First-principles data

At the r²SCAN level, Pb2(C2O4)Cl2 (C2/m) shows an average Pb Bader charge of 1.47 e, an average C Bader charge of 1.75 e, an average O Bader charge of -1.26 e and an average Cl Bader charge of -0.71 e.